SevenNet-l3i5 (machine-learned potential) run on La5P4As (space group No. 71) finished: softest optical mode frequency at q = 0 (negative if unstable) = 64.79 cm-1
PET-OMAD-S (machine-learned potential) run on Zr2NbPd (space group No. 123) finished: softest optical mode frequency at q = 0 (negative if unstable) = 112.2 cm-1